Task: estimate the r2SCAN+rVV10 result for an O atom (bonded to C and Si; one of 3 alike) of gaseous trimethoxy(methyl)silane (SiMe(OMe)3) (isolated gas-phase molecule).
Answer: d(O–C) 1.42 Å and d(O–Si) 1.63 Å

Q: What does transition-state theory on r2SCAN+rVV10 (no better than guessing on published processes) give for the initial uptake of bis(ethylcyclopentadienyl)ruthenium with no inhibitor on bare Ru(0001) versus 4H-SiC(0001), with one OH on each top Si atom (precursor at 10 Pa) (remark: this method missed its lab check on sticking probabilities; first steps on ideal surfaces, not a film's selectivity; this approach missed its lab check on selectivity; uptake on Ru(0001) may be too high; uptake on hydroxylated SiC may be too high)?
A: The log10 of the uptake rate ratio, Ru(0001) versus hydroxyl-terminated SiC, 150 °C is 31.0, the log10 of the uptake rate ratio, Ru(0001) versus hydroxyl-terminated SiC, 250 °C is 26.3 and the log10 of the uptake rate ratio, Ru(0001) versus hydroxyl-terminated SiC, 350 °C is 23.0.

Q: What does ωB97M-V//ωB97X-D3(BJ) give for the gas-phase dissociative electron attachment e⁻ + TaF4(OSiMe3) → TaF4 + OSiMe3⁻ (remark: not checked against measurements)?
A: The E_th (thermochemical, 0 K) is 2.54 eV.

Q: What does r2SCAN+rVV10 give for the reaction OH* + Hacac → acac* + H2O (Hacac = acetylacetone (enol)) on amorphous MoO3 with 4.1 OH per nm² (a model of molybdenum's native oxide) (1.46 nm² cell) (remark: this method missed its lab check on barriers; a structure isn't fully relaxed; one patch of a glass that a learned potential made)?
A: The E_TS − E_IS, with the adsorbed state as initial state (IS) is 0.58 eV.

Q: What does LAK on r2SCAN geometries give for an O atom (bonded to 1 In and 2 Ga; 3.03 Å from the defect) at an O vacancy holding one H (charge +1; as H on metal; the missing O was bonded to 3 In and 1 Ga; nearest metals In at 1.9 Å, In at 2.5 Å, In at 2.6 Å, Ga at 2.7 Å and Zn at 3.0 Å) in amorphous mixed oxide of indium, gallium and zinc in the atomic proportions 1:2:1 (remark: such values missed their lab check; a learned potential made the glass; includes a lasting rearrangement of the glass)?
A: The oxygen-17 quadrupolar coupling C_Q is 5.07 MHz.

Task: estimate the HSE06 ΔSCF on r2SCAN+rVV10 geometries result for a C atom (in C5H5; bonded to H and 2 C; one of 4 alike) of reacted MgCp2 (split into C5H5Mg (on O) and C5H5 (on Si)) on dried amorphous SiO2, with strained, exposed Si and 1.4 free OH per nm² (coverage 0.69 per nm²) (remark: its lab check passed, but had no case like this; one small patch, and a learned potential made the glass; the surface is metastable, as it has a lower form; other products may be lower).
Answer: C 1s core-level binding energy (CLBE, from the surface's pre-adsorption vacuum level, aligned to one measured peak) 290.15 eV

Task: estimate the LAK on r2SCAN geometries result for an In atom (bonded to 5 O; 2.86 Å from the defect) at interstitial H (charge +1; as a hydroxyl; nearest metals In at 2.5 Å, In at 2.5 Å, In at 2.6 Å, In at 2.7 Å and In at 2.8 Å) in amorphous In2O3 (remark: such values missed their lab check, which had only other elements; a learned potential made the glass).
Answer: quadrupole coupling constant C_Q of ¹¹⁵In -239 MHz

Q: What does r2SCAN give for an O atom (bonded to 4 In; 3.02 Å from the defect) at an O vacancy holding two H (charge +2; as one H on metal and a hydroxyl; the missing O was bonded to 2 In, 1 Ga and 1 Zn; nearest metals Ga at 1.7 Å, Zn at 2.0 Å, In at 2.6 Å, In at 2.9 Å and Ga at 3.1 Å) in low-density a-InGaZnO4 (ρ = 5.53 g/cm³) (remark: such values missed their lab check; a learned potential made the glass)?
A: The oxygen-17 quadrupolar coupling C_Q is 2.96 MHz and the EFG asymmetry parameter η is 0.41.

Q: What does r2SCAN give for an O atom (bonded to 1 In and 2 Ga at 1.86 to 2.35 Å) in amorphous mixed oxide of indium, gallium and zinc in the atomic proportions 2:1:2 (melt-quench model no. 2, without defects) (remark: such values missed their lab check; a learned potential made the glass)?
A: The oxygen-17 quadrupolar coupling C_Q is -2.82 MHz and the EFG asymmetry parameter η is 0.72.

Q: What does ωB97M-V/SMD//B3LYP-D4 give for the HF-induced splitting of the Si–N bond in a water-solvated silicon nitride cluster (Si(OH)3-N(SiH3)2) (3 extra explicit H2O, [etchant] = 1 M, associative pathway) (remark: this method missed its lab check)?
A: The product complex (PC) electronic energy relative to infinitely separated reactants is -81.1 kJ mol⁻¹.

Q: What does HSE06 give for model 2 of the a-SiO2/a-InGaZnO4 interface with a nearby oxygen vacancy (interface 2, depth 6.4 Å into a-InGaZnO4, CN(Ga) = 2, CN(In) = 1, CN(Zn) = 1) (remark: one site in one model; one charge is only metastable; the glass itself may hold the carrier; includes a wider rearrangement of the stack; not converged with the cell's size; a lower structure may be missing; this method missed its lab check; includes rebonding)?
A: The configuration-coordinate difference ΔQ between the +2 and 0 charge states is 24.3 amu^½ Å.

Q: What does ωB97M-V//ωB97X-D3(BJ) give for the gas-phase dissociation GeH2(py)⁻ → GeH(py)⁻ + H (py: pyridine) (remark: not checked against measurements; spin-contaminated)?
A: The dissociation energy (T = 0 K) is 2.84 eV.

Q: What does scalar-relativistic MP2 give for the Ar–Fe pair (neutral atoms, isolated) (state: lowest found, energy reference: free atoms) (remark: not checked against measurements)?
A: The interaction energy ΔE_int at 2.4 Å is 0.782 eV, the interaction energy ΔE_int at 2.6 Å is 0.473 eV, the interaction energy ΔE_int at 2.8 Å is 0.284 eV and the interaction energy ΔE_int at 3 Å is 0.159 eV.

Task: estimate the ωB97X-D3(BJ) result for gaseous V(SiH3)3⁻ (quartet, anion of: tris(silyl)vanadium).
Answer: V partial atomic charge (Hirshfeld) 0.16 e, least positive Hirshfeld charge on one silyl ligand -0.40 e, most positive Hirshfeld charge on one silyl ligand -0.36 e, net Hirshfeld spin population at the V site 2.83, lowest Hirshfeld spin population on one silyl ligand 0.05 and highest Hirshfeld spin population on one silyl ligand 0.06

Q: What does r2SCAN-D4//PBE0-D3(BJ) give for the gas-phase reaction PH2(tBu) + HF → PH2F + isobutane?
A: The enthalpy of reaction at 298 K is -27.0 kJ mol⁻¹.

Q: What does r2SCAN give for an O atom (bonded to 2 In, 1 Ga and 1 Zn; 2.68 Å from the defect) at an O vacancy holding one H (charge -1; as H on metal; the missing O was bonded to 4 In; nearest metals In at 1.7 Å, In at 2.2 Å, In at 2.3 Å, In at 2.6 Å and In at 3.7 Å) in amorphous mixed oxide of indium, gallium and zinc in the atomic proportions 5:1:6 (remark: such values missed their lab check; a learned potential made the glass; it may ionize in a larger cell; metals trap two of the electrons, and in HSE06 such forms are almost never as stable as charge +1)?
A: The oxygen-17 quadrupolar coupling C_Q is 2.30 MHz and the EFG asymmetry parameter η is 0.82.

Q: What does PBE0-D3(BJ)//ωB97X-D3(BJ) give for the gas-phase ligand exchange Ru(CH3)Cp(CO)2 + AlH3 → RuH(CH3)(CO)2 + AlH2Cp (remark: not checked against measurements)?
A: The relative enthalpy ΔH of the singlet TS in step 2 of 2 at 298 K (separated reactants as zero) is -19.3 kJ mol⁻¹.

Task: estimate the ωB97M-V//ωB97X-D3(BJ) result for the gas-phase dissociative electron attachment e⁻ + Mg(OH)(OEt) → Mg(OEt) + OH⁻ (remark: not checked against measurements).
Answer: E_th (thermochemical, 0 K) 2.98 eV

Q: What does r2SCAN give for cubic rocksalt (B1) GaN with 8.33% indium substitution on the cation sublattice (relaxed lattice parameters and positions (zero stress), one Ga44In4N48 SQS, no configurational averaging) (remark: the same calculation in HSE06 missed its lab check)?
A: The calculated E_g (counting any defect levels) is 1.07 eV.

Task: estimate the ωB97X-D3(BJ) result for the transition state of the gas-phase oxidative addition Rh(acac) + HCl → RhH(acac)Cl (triplet path; acac: acetylacetonate).
Answer: absolute frequency of the imaginary mode 491 cm-1, Hirshfeld group charge Q of the atoms originating from the first reactant 0.11 e and integrated spin density on the atoms of reactant 1 1.97

Task: estimate the r2SCAN+rVV10//rev-vdW-DF2 result for a layer of H(ads) on Si-terminated hex-MoSi2(10-11) (A = 1.07 nm²) (remark: not checked against measurements).
Answer: average formation energy per adsorbate with respect to H2 gas, 16.9 adsorbates/nm² -0.28 eV and average formation energy per adsorbate with respect to H2 gas, 20.6 adsorbates/nm² -0.18 eV

Task: estimate the r2SCAN result for La on Al's site in a stack of amorphous Al2O3 between W(110) electrodes with 6.2 more O per nm² (9.5 Å from the electrode's outer plane at interface 1, in the amorphous Al2O3, at a site bonded to 5 O, 8.8×10¹³ per cm²) (remark: one site in one model; unstable Bader basins).
Answer: electrons donated by the defect to the electrode (Bader) 0.01 and Bader charge on La 2.15 e

Task: estimate the PBEsol result for Cr on Be's site in wurtzite BeO in P63mc (charge -1, 5 unpaired electrons).
Answer: nearest-neighbor Cr–O distance 1.94 Å, Cr–O stretching force constant for the nearest O atom 12.0 eV/Å², Cr–O distance (2nd to 4th nearest O atoms) 1.99 Å and radial force constant k_r between Cr and each of the 2nd to 4th closest neighbouring O atoms 10.0 eV/Å²

Q: What does B2GP-PLYP-D3(BJ)//ωB97X-D3(BJ) give for the gas-phase ion-pair formation e⁻ + AlMe(nPr) → Al(nPr)⁺ + CH3⁻ + e⁻ (remark: not checked against measurements)?
A: The E_th (thermochemical, 0 K) is 9.19 eV.

Q: What does RPBE//rev-vdW-DF2 give for the reaction SiH2OC(CH3)(CHC(CH3)(O))* → SiHOC(CH3)(CHC(CH3)(O))* + H* on Mo(110) (remark: not checked against measurements)?
A: The reaction energy for separately adsorbed reactants and products is -0.21 eV.

Q: What does ωB97M-V//r2SCAN+rVV10 give for EtSH adsorbed on bare anatase TiO2(101) (associative (non-dissociative) adsorption at 0.86 nm⁻²) (remark: not checked against measurements)?
A: The adsorption energy, negative when adsorption is favourable is -1.00 eV.

Q: What does r2SCAN give for the coincidence interface of C54 TiSi2(001) with Ti-terminated TiN(111) (coincidence cell of 7:19 surface cells, in-plane misorientation 4.2°, TiN slab strained by -3.1% and -3.6%, a axis shortest and c axis longest) (remark: this method missed its lab check; an idealized interface; the partner is strained, as a thick film wouldn't be; the interface was relaxed in a higher electronic state)?
A: The W_adh is 3.96 J m-2.

Q: What does transition-state theory on rev-vdW-DF2//r2SCAN+rVV10 give for bis(ethylcyclopentadienyl)ruthenium adsorbed on a-Ta2O5 (4.7 OH/nm²) (1.27 nm² slab cell, gas phase at 10 Pa) (remark: not checked against measurements; one patch of a glass that a learned potential made; the slab has a lower form)?
A: The lg θ_eq for molecular adsorption at 250 °C, with no reactions considered is -3.3.

Q: What does r2SCAN-D4//ωB97X-D3(BJ) give for the gas-phase dissociative electron attachment e⁻ + ReO3H → ReO2H + O⁻ (remark: not checked against measurements; a ground state's spin is unsure)?
A: The E_th (thermochemical, 0 K) is 5.49 eV.

Task: estimate the harmonic transition-state theory on rev-vdW-DF2 result for the reaction Ti(N(CH3)2)(Cp)* → Ti(N(CH3)2)* + (Cp)* on N/Ti-terminated TiN(100) (remark: this method missed its lab check on barriers).
Answer: log10 of the forward rate constant in s⁻¹ at 200 °C -13.8, log10 of the forward rate constant in s⁻¹ at 300 °C -9.0, log10 of the forward rate constant in s⁻¹ at 400 °C -5.6 and 300 °C reverse rate constant per site at unit coverages, log10(k/s⁻¹) 7.9

Q: What does HSE06-D3(BJ)//r2SCAN+rVV10 with a CCSD(T) cluster correction give for the reaction GeCl2(g) → GeCl2* (addition to dangling bonds; the Ge atom bridges the two sites) at two bonded surface atoms (bare Si and bare Si) on otherwise H-covered Si(110) (1.25 nm² cell) (remark: r2SCAN+rVV10 missed its lab check on barriers; a barrierless path may exist; a lower path may exist)?
A: The surface reaction barrier from the adsorbed reactant, E_act is 0.12 eV, the transition state energy with respect to the isolated reactants is -0.72 eV and the reverse reaction barrier is 0.69 eV.

Task: estimate the rev-vdW-DF2 result for the TaF5* + Al* -> TaF4* + AlF* step on the Al-terminated Al3Ta(110) slab (remark: this method missed its lab check).
Answer: E_act vs. separately adsorbed reactants 0.65 eV